DFT results

triclinic C6H5NO7PbS (space group P-1), holes by HSE06 + spin-orbit coupling → peak thermoelectric power factor per relaxation time at 300 K 10 ×10¹⁰ W/(m K² s), peak thermoelectric power factor per relaxation time at 600 K 14 ×10¹⁰ W/(m K² s), peak thermoelectric power factor per relaxation time at 900 K 14 ×10¹⁰ W/(m K² s)
cubic NbGe (space group P2_13) by DFT (r2SCAN) → Nb RMS displacement per axis at 298 K 0.063 Å, Ge RMS displacement per axis at 298 K 0.075 Å
hexagonal MoO3 (space group P6/mmm) by DFT (r2SCAN) (remark: has imaginary modes) → high-frequency relative permittivity 9.63, refraction index 3.10, optical birefringence 0.267, sub-bandgap reflectance 0.263, electronic contribution to the polarizability 10.5 Å³ per formula unit, highest longitudinal-optic (LO) polar mode frequency 857 cm⁻¹; vs experiment: MoO3 (Pnma): electronic permittivity = 5.7, refractive index = 2.3
trigonal Ca3Mg2Cu2As4 (space group P-3m1) by r²SCAN + spin-orbit coupling (remark: The undoped crystal's own electrons and holes change the coefficient by 10 μV/K or more up to 10¹⁸ per cm³ at 600 K and up to 10¹⁹ at 900 K, and the second set's often at heavier doping and lower temperature too. Those values hang on the gap, and on giving electrons and holes the same relaxation time. r2SCAN usually makes a gap too narrow. HSE06 gives these bands a gap of 0.87 eV) → S (undoped, 300 K) 226 μV/K, S (undoped, 600 K) 136 μV/K, S (undoped, 900 K) 104 μV/K
tetragonal KCuO (space group I4/mmm), 300 K by DFT (r2SCAN) → median free path of the heat carriers 19 nm, median vg of heat-carrying phonons 1.8 km s⁻¹, κ-weighted median phonon relaxation time 8.4 ps
monoclinic Ga2AlAsTe3 (space group Cm), 600 K by r²SCAN+rVV10 → median group velocity vg of the heat carriers in the most thermally resistive direction 1.1 km s⁻¹, median τ of heat-carrying phonons along the direction of lowest κ 15 ps
Ca2NI (space group P63/mmc), electrons by r²SCAN + spin-orbit coupling → thermopower at 300 K for a doping level of 1e+18 cm⁻³ -560 μV/K, thermopower at 300 K for a doping level of 1e+19 cm⁻³ -363 μV/K, thermopower at 300 K for a doping level of 1e+20 cm⁻³ -177 μV/K, thermopower at 300 K for a doping level of 1e+21 cm⁻³ -51 μV/K
monoclinic GeIrS (space group P2_1/c) by DFT (r2SCAN) → average second-order on-site IFC of Ge atoms 234 N/m, average second-order on-site IFC of Ir atoms 307 N/m, average second-order on-site IFC of S atoms 188 N/m
tetragonal YB2C2 (space group P4/mbm) by HSE06 + spin-orbit coupling → S_undoped(300 K) with DOS scattering -2 μV/K, S_undoped(600 K) with DOS scattering -2 μV/K, S_undoped(900 K) with DOS scattering 0 μV/K
hexagonal WC (space group P-6m2), 600 K by DFT (r2SCAN) (remark: metallic, and in good metals electrons carry most of the heat; by r2SCAN, their part is 57 W/(m K) at 300 K; the lattice part leaves out scattering by electrons, so may be too high) → a-axis lattice thermal conductivity 210 W m-1 K-1, phonon thermal conductivity along b 210 W m-1 K-1, κph ∥ c 240 W m-1 K-1
trigonal BiRhTiO6 (space group P312), 600 K by DFT (r2SCAN) (remark: metallic, and in good metals electrons carry most of the heat; the lattice part leaves out scattering by electrons, so may be too high) → phonon thermal conductivity 2.7 W m-1 K-1, κ_lat without phonon-isotope scattering 2.7 W m-1 K-1, phonon thermal conductivity for a grain size of 100 nm 2.2 W m-1 K-1, phononic thermal diffusivity 0.81 mm²/s, ρc_v 3.29 MJ/(m³ K), Cv-weighted anharmonic phonon linewidth as % of frequency 5.2
trigonal Tl4V2O7 (space group P-3m1) by DFT (r2SCAN) → average second-order on-site IFC of Tl atoms 44 N/m, average second-order on-site IFC of V atoms 755 N/m, average second-order on-site IFC of O atoms 209 N/m